DFT results

* a-SiO2 bearing 4.1 Si–CH3 groups per nm², one impact of a neutral 25 eV Kr atom, incident along the normal, on a line that passes 0.98 Å from H 1.2 Å above the top and 1.54 Å from H 1.4 Å above the top, slab at 0 K, at the moment of the greatest force on the projectile: r2SCAN molecular dynamics (remark: one trajectory, not a mean; a learned potential made the glass) force acting on the projectile 9.0 eV/Å, projectile–nearest H distance 1.98 angstrom, height of the topmost host atom minus that of the projectile -1.67 angstrom
* the aqueous cleavage of the Si-O bond of Si(OH)3-OH by H3PO4, 1 further explicit water, etchant at 1 mol/L, an alternative to the lowest path found, associative path: r2SCAN-D4/SMD//B3LYP-D4 (remark: this method missed its lab check) Gibbs free energy barrier at 25 °C (largest rise from the reactants or any preceding minimum) 49.7 kJ/mol
* hexagonal MoP (molybdenum phosphide) [P-6m2], K solute, rich limits set by the pure elements or spontaneous vacancies, ignoring other compounds: r2SCAN meta-GGA (remark: this method missed its lab check; this route is in doubt) equilibrium Ea for Mo-vacancy-assisted diffusion from the ground-state site, Mo-rich 5.86 eV, P-rich equilibrium activation enthalpy of diffusion via V_Mo, with its most stable site as the zero of energy 4.44 eV
* ordered Hf0.5Zr0.5O2 [Pc], Hf-site Ag, polar orthorhombic phase, Hf and Zr in alternate (001) planes, charge -2, spin 1/2, about C1 symmetry: PBEsol on HSE06 geometries total spin population on the Ag atoms 0.44 electrons, total spin population on the Hf atoms 0.01 electrons, total spin population on the O atoms 0.54 electrons, total spin population on the Zr atoms 0.01 electrons
* the reaction Ir(C2H4)2(Cp)* → Ir(C2H4)(Cp)* + C2H4* on Ir(211) precovered with 4.4 CO per nm², 1.82 nm² cell: harmonic transition-state theory on RPBE//rev-vdW-DF2 (remark: an adsorbate's ring lies on the surface, and has nearly left its metal; the barrier may be far too high, as the path may not begin at the reactant's lowest pose) log10 of the rate constant of the forward reaction in s⁻¹ at 200 °C -1.4, log10 of the rate constant of the forward reaction in s⁻¹ at 300 °C 0.9, log10 of the rate constant of the forward reaction in s⁻¹ at 400 °C 2.5, base-10 logarithm of the per-site reverse rate constant in s⁻¹ at 300 °C and unit coverages -9.0
* orthorhombic Si2N2O (disilicon dinitride oxide) [Cmc2_1], Si-site Ni, charge 0, spin 2, about C1 symmetry, nucleus: Si with 1 O at 1.61 Å and 3 N at 1.71 to 1.76 Å, 3.1 Å from the atom with the most spin: HSE06 hybrid DFT (remark: the isotropic part lacks core polarization) ²⁹Si A-tensor principal component of least magnitude 6.55 MHz, ²⁹Si A-tensor principal component of second-largest magnitude 7.21 MHz, largest-magnitude principal value of the ²⁹Si hyperfine tensor 7.64 MHz
* m-hafnium oxide, Hf-site Sc paired with Hf-site W, charge +2, spin 1/2, about C1 symmetry, nucleus: W with 7 O at 1.85 to 2.25 Å, part of the defect, 3.66 Å from the atom with the most spin: r2SCAN on HSE06 geometries (remark: transition-metal guests' couplings missed their lab check; the isotropic part lacks core polarization; in a test radical the isotropic part was over 25% off the all-electron value) anisotropic ¹⁸³W hyperfine coupling constant b (A∥ = a + 2b) 0.15 MHz
* cubic yttrium oxide, Y-site Ca paired with Y-site Zr, charge +1, spin 1/2, on the Y site with 6 O at a mean 2.28 Å and the Y site with 6 O at a mean 2.28 Å, about C1 symmetry, nucleus: O with 3 Y at 2.24 to 2.29 Å and 1 Ca at 2.35 Å, 2.95 Å from the atom with the most spin: r2SCAN on HSE06 geometries electric quadrupole interaction constant eQV_zz/h of O-17 0.98 MHz, Voronoi atomic spin population ρ 0.039 electrons
* surface reaction CH3NH2_ads → CH2NH2_ads + H_ads on single-crystal Pt(111): harmonic transition-state theory on r2SCAN+rVV10//rev-vdW-DF2 (remark: the same calculation in rev-vdW-DF2 missed its lab check on barriers) log10 of the rate constant of the forward reaction in s⁻¹ at 200 °C 2.9, log10 of the rate constant of the forward reaction in s⁻¹ at 300 °C 4.5, log10 of the rate constant of the forward reaction in s⁻¹ at 400 °C 5.7, base-10 logarithm of the per-site reverse rate constant in s⁻¹ at 300 °C and unit coverages 2.3, log10 of the reactive sticking coefficient at 300 °C 0.0
* rutile cell of 16 TiO2 formula units in which 1 Mg and 2 Sb occupy Ti sites, lowest arrangement found, stress-free, space group P1: DFT (PBEsol) (remark: not checked against measurements; the rutile cell can't hold a distortion that may lower it) lowest zone-center optical phonon frequency of the 48-atom cell without LO-TO splitting 46 1/cm, maximum optical phonon frequency at Γ (48-atom cell, LO–TO splitting neglected) 812 1/cm
* cubic Mo (molybdenum) [Im-3m], cleavage along a (100) plane doped with As at Mo sites, 2.52 As per nm² or 1 per 4 primitive cells of the plane, neutral cell, cut between atomic planes 1.58 Å apart, with As on the relaxed surface after cleaving: r2SCAN meta-GGA (remark: r2SCAN probably overstates the clean faces' magnetism) work function Φ (of the face with As) 3.51 eV
* second intermediate in the aqueous cleavage of the Si-As bond of SiH2(OH)-AsH2 (a cluster model of arsenic-doped silicon) by F⁻ with NH4⁺, 3 further explicit waters, etchant at 1 mol/L, its parts already together, associative path; at this point: with the bond broken and a new group on the center: B3LYP-D4/C-PCM length of the Si–As bond to the leaving group 4.224 angstrom, internuclear separation R(Si–F) of the new bond 1.638 angstrom, angle subtended at the central atom by the added group and the leaving group 94 °